Calculations on neutral Ge_C in trigonal Si2CGe (No. 156) (supercell of 36 atoms) with PBEsol yield a density of states within about 0.4 eV of the Fermi level of 0.229 states/eV per atom.

Calculations on TaSTe (R3m) with MACE-MPA-0 (machine-learned potential) (remark: doubtful: it includes the strain energy of another functional's geometry) yield a formation energy of -0.6 eV per atom.

Calculations on Mg_Al in rhombohedral GaAlPSb (No. 160) (1 out of 7) with PBE (remark: doubtful: it includes the strain energy of another functional's geometry) yield a substitution energy of 0.6 eV.

With MACE-MPA-0 (machine-learned potential), we obtain for As substituting for S in Sn2S3Te (R-3m) (1 in 12) a substitution energy of 1.2 eV.

With PBE+D3(BJ), we obtain for As_Se in tetragonal Hg3SeTe2 (No. 119) (1 out of 5) (remark: doubtful) a net spin moment of the cell of 0.407 μB and a largest spin moment on one atom of 0.096 μB.

Calculations on rhombohedral Al4HfZrC5 (No. 160) with PBEsol yield a density of 5.602 g/cm³, a mean distance to the nearest neighbour of 2.080 Å, a lattice constant a of 3.321 Å, a lattice constant c of 40.75 Å, a mean distance from Zr to its 6 nearest neighbours of 2.355 Å and a mean distance from Hf to its 6 nearest neighbours of 2.337 Å.

With PBEsol, we obtain for neutral V_Cd (site 2 of 2) in trigonal MgCd2Zn3O6 (No. 156) (36-atom cell, chemical potentials of the pure elements) (remark: doubtful: it includes the strain energy of another functional's geometry) a formation energy of 4.6 eV.

Calculations on the (110) surface plane of orthorhombic PtAgCuZn (No. 25) (4.5-Å-thick slab) with optB86b-vdW (remark: doubtful: it includes the strain energy of another functional's geometry) yield a surface energy of 1.3 J/m².